Ti2CoIrGe2 [Pmc21]
functional: PBEsol
volume: 14.2 Å³/atom

tetragonal Co4FeMn5 [P4/mmm]
functional: PBEsol
volume: 11.0 Å³/atom